First-principles data

We ran r2SCAN on orthorhombic SrTcO3 (Imma) and found that its magnetic moment per atom is 0.0 Bohr magnetons per atom.
We ran r2SCAN+rVV10 on monoclinic Na2LaSbS4 (C2) and found that its magnetic moment per atom is 0.0 Bohr magnetons per atom.